We ran transition-state theory on r2SCAN+rVV10 on the reaction Ru(EtCp)(NC4H4) → C11H12NRu* + H* (by C-H scission, with the H going to the surface's N; Ru(EtCp)(NC4H4) = (ethylcyclopentadienyl)(pyrrolyl)ruthenium) on TiN(100) (clean surface) (A = 1.16 nm², P = 10 Pa) (remark: this method missed its lab check on sticking probabilities; a lower, reacted state exists; crowded by its periodic images; the product can fall back, so it assumes a further step that takes 1 s; with estimated vibrations) and found that its common logarithm of the net per-site reaction rate in s⁻¹ at 150 °C, competition from other reactions ignored is -7.7, its common logarithm of the net per-site reaction rate in s⁻¹ at 250 °C, competition from other reactions ignored is -6.3, its common logarithm of the net per-site reaction rate in s⁻¹ at 350 °C, competition from other reactions ignored is -6.8 and its common logarithm of the net per-site reaction rate in s⁻¹ at 450 °C, competition from other reactions ignored is -7.7. When the reaction Mo(CO)6 → Mo(CO)6* (between the inhibitors) at a full inhibitor layer of iodoethane (bound by EtI → C2H5* + I*; 2.6 per nm²) on clean Mo(110) (A = 1.54 nm², P = 10 Pa) is calculated with transition-state theory on rev-vdW-DF2//r2SCAN+rVV10 (remark: not checked against measurements; from a constrained structure, not a true saddle; the inhibitors move aside, over an unknown barrier; the top is only an upper limit; the top may be a constrained point on the way into the layer; with estimated vibrations), the common logarithm of the net per-site reaction rate in s⁻¹ at 150 °C, competition from other reactions ignored is -1.4, the common logarithm of the net per-site reaction rate in s⁻¹ at 250 °C, competition from other reactions ignored is -1.8 and the common logarithm of the net per-site reaction rate in s⁻¹ at 350 °C, competition from other reactions ignored is -2.0. We ran transition-state theory on optB88-vdW//r2SCAN+rVV10 on the reaction C4H12NSi* + H2O → C4H13NSi + OH* at a full inhibitor layer of bis(dimethylamino)dimethylsilane (bound by SiMe2(NMe2)2 → SiC4H12N* + C2H6N*; 1.3 per nm²) on clean C54-TiSi2(001) surface (A = 1.57 nm², P = 10 Pa) (remark: r2SCAN+rVV10 missed its lab check on layers' densities and losses; the slab has a lower form) and found that its common logarithm of the net per-site reaction rate in s⁻¹ at 150 °C, competition from other reactions ignored is 4.0, its common logarithm of the net per-site reaction rate in s⁻¹ at 250 °C, competition from other reactions ignored is 3.6, its common logarithm of the net per-site reaction rate in s⁻¹ at 350 °C, competition from other reactions ignored is 3.3 and its common logarithm of the net per-site reaction rate in s⁻¹ at 450 °C, competition from other reactions ignored is 3.0. We ran transition-state theory on rev-vdW-DF2//r2SCAN+rVV10 on the reaction [C4H9S]* + Ru(acac)2(CO)2 → acac* + [C4H9S]Ru(acac)(CO)2 (Ru(acac)2(CO)2 = bis(acetylacetonato)dicarbonylruthenium) at a full inhibitor layer of butanethiol (bound by BuSH → C4H9S* + ½ H2; 6.1 per nm²) on clean Cu(111) (A = 1.48 nm², P = 10 Pa) (remark: not checked against measurements; a structure isn't fully relaxed; a surface atom is drawn up, over an unknown barrier; an inhibitor lifts off the surface, over an unknown barrier; from a constrained structure, not a true saddle; the final products' energy is unknown; with estimated vibrations) and found that its common logarithm of the net per-site reaction rate in s⁻¹ at 150 °C, competition from other reactions ignored is -46.2, its common logarithm of the net per-site reaction rate in s⁻¹ at 250 °C, competition from other reactions ignored is -37.8 and its common logarithm of the net per-site reaction rate in s⁻¹ at 350 °C, competition from other reactions ignored is -32.0. When the reaction Ge-H* + RuO4 → Ge-(RuO4·H)* on 2×1-reconstructed Ge(100) with both atoms of each dimer terminated by one H apiece (A = 1.28 nm², P = 10 Pa) is calculated with transition-state theory on rev-vdW-DF2//r2SCAN+rVV10 (remark: this method missed its lab check on sticking probabilities; a lower path may exist; an electron probably moves on adsorption; the path was followed in a higher electronic state), the common logarithm of the net per-site reaction rate in s⁻¹ at 150 °C, competition from other reactions ignored is 4.3, the common logarithm of the net per-site reaction rate in s⁻¹ at 250 °C, competition from other reactions ignored is 4.0, the common logarithm of the net per-site reaction rate in s⁻¹ at 350 °C, competition from other reactions ignored is 3.8 and the common logarithm of the net per-site reaction rate in s⁻¹ at 450 °C, competition from other reactions ignored is 2.6. We ran transition-state theory on HSE06-D3(BJ)//r2SCAN+rVV10 on the reaction O-[C3H9Si]* + Cu(dmap)2 → O-Cu(dmap)* + [C3H9Si]dmap (Cu(dmap)2 = bis(1-dimethylamino-2-propoxo)copper) at a full inhibitor layer of (dimethylamino)trimethylsilane (bound by SiMe3(NMe2) + H* → SiC3H9* + C2H7N; 0.7 per nm²) on methylated amorphous SiO2 with 2.8 × 10¹⁴ Si-CH3/cm² and 1.4 × 10¹⁴ OH/cm² (SiOCH model) (A = 1.45 nm², P = 10 Pa) (remark: not checked against measurements; one patch of a glass that a learned potential made; the slab may have a lower form; with estimated vibrations) and found that its common logarithm of the net per-site reaction rate in s⁻¹ at 150 °C, competition from other reactions ignored is -10.8, its common logarithm of the net per-site reaction rate in s⁻¹ at 250 °C, competition from other reactions ignored is -9.3 and its common logarithm of the net per-site reaction rate in s⁻¹ at 350 °C, competition from other reactions ignored is -8.2. When the reaction HfCl4 → HfCl4 (which only trades Cl with the surface, and is left with no bond to it) on β-Si3N4(0001) with Cl and NH coverages of 6.0 and 6.0 nm⁻² (A = 1.50 nm², P = 10 Pa) is calculated with transition-state theory on r2SCAN+rVV10 (remark: this method missed its lab check on sticking probabilities; a product has no bond to the surface, and might desorb; the product can fall back, so it assumes a further step that takes 1 s), the common logarithm of the net per-site reaction rate in s⁻¹ at 150 °C, competition from other reactions ignored is -17.1, the common logarithm of the net per-site reaction rate in s⁻¹ at 250 °C, competition from other reactions ignored is -14.0, the common logarithm of the net per-site reaction rate in s⁻¹ at 350 °C, competition from other reactions ignored is -11.8 and the common logarithm of the net per-site reaction rate in s⁻¹ at 450 °C, competition from other reactions ignored is -10.7. We ran transition-state theory on HSE06-D3(BJ)//r2SCAN+rVV10 on the reaction O-H* + Mo(PhEt)2 → O-Mo(PhEt)(PhEt·H)* (Mo(PhEt)2 = bis(ethylbenzene)molybdenum) on native cobalt oxide, modelled as wurtzite CoO(0001) with 5.7 bridging OH/nm² (A = 1.40 nm², P = 10 Pa) (remark: r2SCAN+rVV10 missed its lab check on sticking probabilities; a lower path may exist; the product can fall back, so it assumes a further step that takes 1 s; with estimated vibrations) and found that its common logarithm of the net per-site reaction rate in s⁻¹ at 150 °C, competition from other reactions ignored is -16.7, its common logarithm of the net per-site reaction rate in s⁻¹ at 250 °C, competition from other reactions ignored is -16.3, its common logarithm of the net per-site reaction rate in s⁻¹ at 350 °C, competition from other reactions ignored is -15.9 and its common logarithm of the net per-site reaction rate in s⁻¹ at 450 °C, competition from other reactions ignored is -15.7. When the reaction C4H10O3P* → C4H10O2P* + O* at a full inhibitor layer of butylphosphonic acid (bound by BuPO3H2 → PC4H10O3* + ½ H2; 5.4 per nm²) on clean Co(0001) (in-plane cell area 1.47 nm²) is calculated with transition-state theory on r2SCAN+rVV10 (remark: this method missed its lab check on layers' densities and losses; faster ways of decomposing weren't searched; the product can fall back, so it assumes a further step that takes 1 s; the products may lie far above their lowest places; with estimated vibrations), the common logarithm of the net per-site reaction rate in s⁻¹ at 150 °C, competition from other reactions ignored is -15.2, the common logarithm of the net per-site reaction rate in s⁻¹ at 250 °C, competition from other reactions ignored is -12.3, the common logarithm of the net per-site reaction rate in s⁻¹ at 350 °C, competition from other reactions ignored is -10.4 and the common logarithm of the net per-site reaction rate in s⁻¹ at 450 °C, competition from other reactions ignored is -9.0. We ran transition-state theory on optB88-vdW//r2SCAN+rVV10 on the reaction Mo(cht)(CO)2* + H2 → Mo(cht)(CO)(H2)* + CO on AlN(0001), with NH2 on three in four of the top Al atoms and NH3 on the rest, carrying the product of Mo(cht)(CO)3 → Mo(cht)(CO)2* + CO (A = 1.00 nm², P = 10 Pa) (remark: not checked against measurements; the ligand could probably leave far faster unaided; the polar slab has an unscreened field; with estimated vibrations) and found that its common logarithm of the net per-site reaction rate in s⁻¹ at 150 °C, competition from other reactions ignored is -19.0, its common logarithm of the net per-site reaction rate in s⁻¹ at 250 °C, competition from other reactions ignored is -14.7, its common logarithm of the net per-site reaction rate in s⁻¹ at 350 °C, competition from other reactions ignored is -11.7 and its common logarithm of the net per-site reaction rate in s⁻¹ at 450 °C, competition from other reactions ignored is -9.6. We ran transition-state theory on rev-vdW-DF2//r2SCAN+rVV10 on the reaction Hf(NMe2)4 → C8H23HfN4* + H* (by C-H scission; Hf(NMe2)4 = tetrakis(dimethylamido)hafnium) at a full inhibitor layer of butanethiol (bound by BuSH → C4H9S* + H*; 4.4 per nm²), less one molecule per cell, on clean NiSi(010) (Pnma setting, b the shortest axis) (A = 1.13 nm², P = 10 Pa) (remark: not checked against measurements; a product has no bond to the surface, and might desorb; assumes that the H is carried off; crowded by its periodic images; the inhibitors move aside, over an unknown barrier; the reference layer relaxed to a lower form; the slab has a lower form; with estimated vibrations) and found that its common logarithm of the net per-site reaction rate in s⁻¹ at 150 °C, competition from other reactions ignored is -24.8, its common logarithm of the net per-site reaction rate in s⁻¹ at 250 °C, competition from other reactions ignored is -21.7 and its common logarithm of the net per-site reaction rate in s⁻¹ at 350 °C, competition from other reactions ignored is -19.5. We ran transition-state theory on optB88-vdW//r2SCAN+rVV10 on the reaction C4H9S* → C4H8 + S* + H* at a full inhibitor layer of butanethiol (bound by BuSH + F* → C4H9S* + HF; 4.2 per nm²) on fluorine-functionalized amorphous HfO2 at a coverage of 6.7 F/nm² (in-plane cell area 1.19 nm²) (remark: r2SCAN+rVV10 missed its lab check on layers' densities and losses; one patch of a glass that a learned potential made; the loss may only thin the layer; the slab has a lower form) and found that its common logarithm of the net per-site reaction rate in s⁻¹ at 150 °C, competition from other reactions ignored is -11.5, its common logarithm of the net per-site reaction rate in s⁻¹ at 250 °C, competition from other reactions ignored is -6.8, its common logarithm of the net per-site reaction rate in s⁻¹ at 350 °C, competition from other reactions ignored is -3.6 and its common logarithm of the net per-site reaction rate in s⁻¹ at 450 °C, competition from other reactions ignored is -1.2. We ran transition-state theory on rev-vdW-DF2//r2SCAN+rVV10 on the reaction HfCp2Me2 → Hf(C5H5)Me2* + C5H5* (HfCp2Me2 = bis(cyclopentadienyl)dimethylhafnium) at a full inhibitor layer of 3-hexyne (bound by hexyne → C6H9* + ½ H2; 3.2 per nm²) on clean Ru(0001) (A = 1.57 nm², P = 10 Pa) (remark: not checked against measurements; from a constrained structure, not a true saddle; the final products' energy is unknown; with estimated vibrations) and found that its common logarithm of the net per-site reaction rate in s⁻¹ at 150 °C, competition from other reactions ignored is -44.6, its common logarithm of the net per-site reaction rate in s⁻¹ at 250 °C, competition from other reactions ignored is -36.7 and its common logarithm of the net per-site reaction rate in s⁻¹ at 350 °C, competition from other reactions ignored is -31.4. We ran transition-state theory on optB88-vdW//r2SCAN+rVV10 on the reaction Hf(NMe2)4 → Hf(NMe2)3* + NMe2* (Hf(NMe2)4 = tetrakis(dimethylamido)hafnium) at a full inhibitor layer of butanethiol (bound by BuSH + OH* → C4H9S* + H2O; 5.5 per nm²) on (0001) facet of wurtzite-type ZnO bearing 5.6 bridging hydroxyl (OH) groups per square nanometer (A = 1.44 nm², P = 10 Pa) (remark: not checked against measurements; from a constrained structure, not a true saddle; the final products' energy is unknown; the polar slab has an unscreened field; with estimated vibrations) and found that its common logarithm of the net per-site reaction rate in s⁻¹ at 150 °C, competition from other reactions ignored is -126.5, its common logarithm of the net per-site reaction rate in s⁻¹ at 250 °C, competition from other reactions ignored is -103.8 and its common logarithm of the net per-site reaction rate in s⁻¹ at 350 °C, competition from other reactions ignored is -88.3. When the reaction C4H9S* + NH3 → BuSH + NH2* at a full inhibitor layer of butanethiol (bound by BuSH → C4H9S* + ½ H2; 6.1 per nm²) on clean W(110) (A = 1.48 nm², P = 10 Pa) is calculated with transition-state theory on rev-vdW-DF2//r2SCAN+rVV10 (remark: r2SCAN+rVV10 missed its lab check on layers' densities and losses; includes a rearrangement of the surface; the loss may only thin the layer), the common logarithm of the net per-site reaction rate in s⁻¹ at 150 °C, competition from other reactions ignored is -13.3, the common logarithm of the net per-site reaction rate in s⁻¹ at 250 °C, competition from other reactions ignored is -10.6, the common logarithm of the net per-site reaction rate in s⁻¹ at 350 °C, competition from other reactions ignored is -8.8 and the common logarithm of the net per-site reaction rate in s⁻¹ at 450 °C, competition from other reactions ignored is -7.4. We ran transition-state theory on rev-vdW-DF2//r2SCAN+rVV10 on the reaction MoO2Cl2 → MoO2Cl* + Cl* at a full inhibitor layer of (dimethylamino)trimethylsilane (bound by SiMe3(NMe2) → SiC5H14N* + ½ H2; 1.9 per nm²) on clean Ir(111) (A = 1.59 nm², P = 10 Pa) (remark: not checked against measurements; from a constrained structure, not a true saddle; the inhibitors move aside, over an unknown barrier; the product can fall back, so it assumes a further step that takes 1 s; the top may be a constrained point on the way into the layer; with estimated vibrations) and found that its common logarithm of the net per-site reaction rate in s⁻¹ at 250 °C, competition from other reactions ignored is -3.8, its common logarithm of the net per-site reaction rate in s⁻¹ at 400 °C, competition from other reactions ignored is -6.0 and its common logarithm of the net per-site reaction rate in s⁻¹ at 550 °C, competition from other reactions ignored is -7.3. We ran transition-state theory on ωB97M-V//r2SCAN+rVV10 on the reaction Cl* + PH2(tBu) → PH(tBu)* + HCl (PH2(tBu) = (tert-butyl)phosphine) on Si0.5Ge0.5(100)-(2×1), with one Cl on each dimer atom (1.22 nm² cell, gas at 10 Pa) (remark: r2SCAN+rVV10 missed its lab check on sticking probabilities; a lower, reacted state exists; one random arrangement of the alloy) and found that its common logarithm of the net per-site reaction rate in s⁻¹ at 150 °C, competition from other reactions ignored is -4.4, its common logarithm of the net per-site reaction rate in s⁻¹ at 250 °C, competition from other reactions ignored is -3.6, its common logarithm of the net per-site reaction rate in s⁻¹ at 350 °C, competition from other reactions ignored is -3.0 and its common logarithm of the net per-site reaction rate in s⁻¹ at 450 °C, competition from other reactions ignored is -2.5. When the reaction MoCl5 → MoCl4* + Cl* at a full inhibitor layer of butanethiol (bound by BuSH + OH* → C4H9S* + H2O; 3.8 per nm²), less one molecule per cell, on OH-terminated disordered RuO2 layer on Ru(0001) at 3.8 OH/nm², modelling native ruthenium oxide (A = 1.57 nm², P = 10 Pa) is calculated with transition-state theory on r2SCAN+rVV10 (remark: not checked against measurements; from a constrained structure, not a true saddle; its electronic state is in doubt; one patch of a glass that a learned potential made; the adsorbed precursor is ionized, so this holds only at about one per cell; the product can fall back, so it assumes a further step that takes 1 s; the reference layer relaxed to a lower form; the top may be a constrained point on the way into the layer; with estimated vibrations), the common logarithm of the net per-site reaction rate in s⁻¹ at 250 °C, competition from other reactions ignored is -1.5, the common logarithm of the net per-site reaction rate in s⁻¹ at 400 °C, competition from other reactions ignored is -4.4 and the common logarithm of the net per-site reaction rate in s⁻¹ at 550 °C, competition from other reactions ignored is -6.2. We ran transition-state theory on optB88-vdW//r2SCAN+rVV10 on the reaction Ru(chd)(CO)2* + H2 → Ru(chd)(CO)2(H2) (which leaves the surface) on product state of Ru(chd)(CO)3 → Ru(chd)(CO)2* + CO on amorphous Ta2O5 with 4.7 OH per nm² (A = 1.27 nm², P = 10 Pa) (remark: not checked against measurements; one patch of a glass that a learned potential made; the precursor's own reaction is doubtful; the saddle may be that of another motion; the slab has a lower form) and found that its common logarithm of the net per-site reaction rate in s⁻¹ at 150 °C, competition from other reactions ignored is -3.1, its common logarithm of the net per-site reaction rate in s⁻¹ at 250 °C, competition from other reactions ignored is -1.0, its common logarithm of the net per-site reaction rate in s⁻¹ at 350 °C, competition from other reactions ignored is 0.2 and its common logarithm of the net per-site reaction rate in s⁻¹ at 450 °C, competition from other reactions ignored is 1.0. We ran transition-state theory on HSE06-D3(BJ)//r2SCAN+rVV10 on the reaction Si-H* + RuO4 → Si-(RuO4·H)* on NH2/H-terminated Si(100)-(2×1) (one of each per dimer, all NH2 on the same side of the dimer row) (A = 1.18 nm², P = 10 Pa) (remark: r2SCAN+rVV10 missed its lab check on sticking probabilities; a lower path may exist; a lower, reacted state exists; an electron probably moves on adsorption; its electronic state is in doubt) and found that its common logarithm of the net per-site reaction rate in s⁻¹ at 150 °C, competition from other reactions ignored is 4.3, its common logarithm of the net per-site reaction rate in s⁻¹ at 250 °C, competition from other reactions ignored is 4.2, its common logarithm of the net per-site reaction rate in s⁻¹ at 350 °C, competition from other reactions ignored is 4.1 and its common logarithm of the net per-site reaction rate in s⁻¹ at 450 °C, competition from other reactions ignored is 4.0. We ran transition-state theory on r2SCAN+rVV10 on the reaction O-H* + Ru(EtCp)2 → O-Ru(EtCp)* + EtCpH (Ru(EtCp)2 = bis(ethylcyclopentadienyl)ruthenium) at a full inhibitor layer of aniline (bound by aniline + OH* → C6H6N* + H2O; 4.3 per nm²) on amorphous InGaZnO4 surface bearing 6.9 OH groups per nm² (A = 1.16 nm², P = 10 Pa) (remark: not checked against measurements; a higher saddle may lie on the way; one patch of a glass that a learned potential made; the slab has a lower form; with estimated vibrations) and found that its common logarithm of the net per-site reaction rate in s⁻¹ at 150 °C, competition from other reactions ignored is -39.6, its common logarithm of the net per-site reaction rate in s⁻¹ at 250 °C, competition from other reactions ignored is -32.3 and its common logarithm of the net per-site reaction rate in s⁻¹ at 350 °C, competition from other reactions ignored is -27.4.